DFT results

According to HSE06, Na on Al's site in α-Al2O3 (space group R-3c) (charge 0, spin 1, about C1 symmetry, nucleus: O with 4 Al at 1.87 to 2.03 Å, 2.18 Å from the atom with the most spin) has a ¹⁷O isotropic hyperfine coupling constant of -25.4 MHz, a ¹⁷O anisotropic HFCC A_aniso (A∥ = A_iso + 2A_aniso) of -23.4 MHz, a nuclear quadrupole coupling constant of ¹⁷O of -4.96 MHz, a quadrupolar asymmetry parameter η_Q of 0.73, a site spin magnetisation (Voronoi-cell integration) of 0.277 electrons and a net s-electron spin within the atom's projector augmented-wave sphere of 0.008 electrons. At the r2SCAN on HSE06 geometries level, Cl on O's site next to La on Zr's site in monoclinic ZrO2 (space group P21/c) (charge -1, spin 1/2, on the O site with 3 Zr at a mean 2.09 Å, about C1 symmetry, nucleus: O with 4 Zr at 2.13 to 2.23 Å, 2.13 Å from the atom with the most spin) (remark: in a test radical the isotropic part was over 25% off the all-electron value) shows a ¹⁷O isotropic hyperfine coupling constant of -2.52 MHz and a ¹⁷O anisotropic HFCC A_aniso (A∥ = A_iso + 2A_aniso) of -3.01 MHz. At the PBEsol on HSE06 geometries level, the nitrogen-vacancy pair (N_O–v_La) in hexagonal La₂O₃ (space group #164) (charge -3, spin 1/2, on the O site with 6 La at a mean 2.73 Å, about C1 symmetry, nucleus: O with 3 La at 2.28 to 2.31 Å, 3.44 Å from the atom with the most spin, mean of 2 alike) shows a ¹⁷O isotropic hyperfine coupling constant of -1.77 MHz, a ¹⁷O anisotropic HFCC A_aniso (A∥ = A_iso + 2A_aniso) of -2.10 MHz and a site spin magnetisation (Voronoi-cell integration) of 0.015 electrons. At the r2SCAN on HSE06 geometries level, the aluminum-aluminum pair (Al_Si–Al_Si) in HfSiO₄ (space group #141) (charge -1, spin 1/2, about Cs symmetry, nucleus: O with 1 Si at 1.63 Å and 2 Hf at 2.11 to 2.30 Å, 2.79 Å from the atom with the most spin, mean of 2 alike) (remark: this charge is never the stable one; in a test radical the isotropic part was over 25% off the all-electron value) shows a ¹⁷O isotropic hyperfine coupling constant of -5.37 MHz and a ¹⁷O anisotropic HFCC A_aniso (A∥ = A_iso + 2A_aniso) of -6.07 MHz. At the PBEsol on HSE06 geometries level, the lanthanum-vacancy pair (La_Hf–v_O) in ordered Hf₀.₅Zr₀.₅O₂ (space group #7) (polar orthorhombic phase, Hf and Zr in alternate (001) planes, charge 0, spin 1/2, on the O site with 2 Hf and 1 Zr at a mean 2.11 Å, about C1 symmetry, nucleus: O with 2 Hf at 2.12 to 2.24 Å and 2 Zr at 2.15 to 2.20 Å, 2.2 Å from the atom with the most spin) shows a ¹⁷O isotropic hyperfine coupling constant of -10.2 MHz, a ¹⁷O anisotropic HFCC A_aniso (A∥ = A_iso + 2A_aniso) of -1.46 MHz, a nuclear quadrupole coupling constant of ¹⁷O of -1.22 MHz and a site spin magnetisation (Voronoi-cell integration) of 0.011 electrons. At the DD-PBE0 on HSE06 geometries level, the tungsten-hydrogen pair (W_Hf–Hᵢ) in m-HfO₂ (charge -1, spin 1, about C1 symmetry, nucleus: O with 2 Hf at 2.04 to 2.06 Å and 1 W at 2.18 Å, 2.18 Å from the atom with the most spin) shows a ¹⁷O isotropic hyperfine coupling constant of -3.20 MHz, a ¹⁷O anisotropic HFCC A_aniso (A∥ = A_iso + 2A_aniso) of -1.38 MHz and a site spin magnetisation (Voronoi-cell integration) of 0.032 electrons. At the r2SCAN on HSE06 geometries level, Ga on Mg's site next to a vacancy of Mg in MgO (space group Fm-3m) (charge +2, spin 3/2, about C2v symmetry, nucleus: O with 6 Mg at 2.07 to 2.16 Å, 2.93 Å from the atom with the most spin, mean of 4 alike) (remark: in a test radical the isotropic part was over 25% off the all-electron value) shows a ¹⁷O isotropic hyperfine coupling constant of -1.54 MHz and a ¹⁷O anisotropic HFCC A_aniso (A∥ = A_iso + 2A_aniso) of -2.34 MHz. According to DD-PBE0 on HSE06 geometries, Ta on Ga's site in β-Ga2O3 (space group C2/m) (charge +1, spin 1/2, on the Ga site with 6 O at a mean 2.00 Å, about Cs symmetry, nucleus: O with 3 Ga at 1.89 to 2.08 Å and 1 Ta at 2.14 Å, 2.14 Å from the atom with the most spin, mean of 2 alike) (remark: sensitive to the k-mesh) has a ¹⁷O isotropic hyperfine coupling constant of -3.21 MHz, a ¹⁷O anisotropic HFCC A_aniso (A∥ = A_iso + 2A_aniso) of -2.41 MHz, a nuclear quadrupole coupling constant of ¹⁷O of -2.43 MHz and a site spin magnetisation (Voronoi-cell integration) of 0.039 electrons. At the PBEsol on HSE06 geometries level, the sulfur-sulfur pair (S_O–S_O) in α-quartz SiO₂ (space group #154) (charge +1, spin 1/2, about C2 symmetry, nucleus: O with 2 Si at 1.60 to 1.62 Å, 3.08 Å from the atom with the most spin, mean of 2 alike) shows a ¹⁷O isotropic hyperfine coupling constant of 0.78 MHz, a ¹⁷O anisotropic HFCC A_aniso (A∥ = A_iso + 2A_aniso) of -0.50 MHz, a nuclear quadrupole coupling constant of ¹⁷O of -5.22 MHz and a site spin magnetisation (Voronoi-cell integration) of 0.003 electrons. At the HSE06 level, a nitrogen atom occupying an oxygen lattice site in zircon-type ZrSiO₄ (charge +2, spin 1/2, about C1 symmetry, nucleus: O with 1 N at 1.40 Å, 1 Si at 1.78 Å and 2 Zr at 2.45 to 2.53 Å, 1.4 Å from the atom with the most spin) (remark: a lower, rearranged state exists) shows a ¹⁷O isotropic hyperfine coupling constant of -17.0 MHz, a ¹⁷O anisotropic HFCC A_aniso (A∥ = A_iso + 2A_aniso) of -15.3 MHz, a nuclear quadrupole coupling constant of ¹⁷O of -12.8 MHz, a quadrupolar asymmetry parameter η_Q of 0.56, a site spin magnetisation (Voronoi-cell integration) of 0.074 electrons and a net s-electron spin within the atom's projector augmented-wave sphere of 0.002 electrons. According to DD-PBE0 on HSE06 geometries, Mo on Ti's site in rutile TiO2 (space group P42/mnm) (charge -1, spin 3/2, about D2h symmetry, nucleus: O with 3 Ti at 1.93 to 2.02 Å, 3.48 Å from the atom with the most spin, mean of 4 alike) has a ¹⁷O isotropic hyperfine coupling constant of -0.33 MHz, a ¹⁷O anisotropic HFCC A_aniso (A∥ = A_iso + 2A_aniso) of -0.23 MHz and a site spin magnetisation (Voronoi-cell integration) of 0.000 electrons. At the HSE06 level, As on Ge's site next to F on O's site in rutile GeO2 (space group P42/mnm) (charge +1, spin 1/2, about Cs symmetry, nucleus: O with 2 Ge at 1.86 to 1.93 Å and 1 As at 1.90 Å, 1.9 Å from the atom with the most spin) (remark: this charge is never the stable one) shows a ¹⁷O isotropic hyperfine coupling constant of -94.9 MHz, a ¹⁷O anisotropic HFCC A_aniso (A∥ = A_iso + 2A_aniso) of -19.7 MHz, a nuclear quadrupole coupling constant of ¹⁷O of 8.45 MHz, a quadrupolar asymmetry parameter η_Q of 0.12, a site spin magnetisation (Voronoi-cell integration) of 0.117 electrons and a net s-electron spin within the atom's projector augmented-wave sphere of 0.011 electrons.